When BrLaSe in Pnma is calculated with MACE-MPA-0 (machine-learned potential), the formation energy is -2.04 eV per atom.
We ran MACE-MPA-0+D3(BJ) (machine-learned potential) on Bi3SbSeTe5 in Pm (biaxially strained by -0.5% in the (001) plane) and found that its volume is 32.3 Å³ per atom.
We ran PET-OMat-S (machine-learned potential) on BaSn3S4 in Cmmm and found that its shear modulus (Hill average) is 24.63 GPa, its Young's modulus (Hill average) is 63.28 GPa, its Poisson's ratio (Hill average) is 0.285, its longitudinal speed of sound in a polycrystal is 4.162 km/s, its transverse speed of sound in a polycrystal is 2.283 km/s and its elastic Debye temperature is 251.6 K.
When BaO8V3 in C2/m (biaxially strained by +1% in the (001) plane) is calculated with HSE06, the magnetic moment is 0.08 μB per atom.
We ran PBEsol on BaBrSe in Immm and found that its formation energy is -1.87 eV per atom.
When AuBiSn in R-3m is calculated with HSE06+D3(BJ), the formation energy is -0.03 eV per atom.
We ran PBEsol on NbPSe in P4/nmm (at the lattice parameters of UPSe) and found that its mean distance to the nearest neighbour is 2.705 Å and its mean distance from the Nb site to its 9 nearest neighbours is 2.837 Å.
When zinc-blende MgSe in F-43m (+2.25% shear strain between [001] and [110]) is calculated with HISS+SOC, the calculated smallest direct gap is 3.880 eV and the hole mass (harmonic mean over directions) is 0.574 m_e. Measurements on unstrained MgSe (zinc blende, F-43m) find a band gap of 4.05 eV (300 K).
When mercurous fluoride in I4/mmm (at a pressure of 1.5 GPa) is calculated with LDA (remark: without LO-TO splitting), the highest zone-center phonon is 341 cm⁻¹.
We ran HSE06+D3(BJ) on 3R-tantalum carbosulfide and found that its calculated band gap is 0.00 eV.
We ran MACE-MPA-0 (machine-learned potential) on SnSi7C2 in Cm and found that its bulk modulus is 88 GPa.
When a nanosheet of SSe3SnTi is calculated with PBEsol, the density of states within about 0.2 eV of the Fermi level is 0.207 states/eV per atom.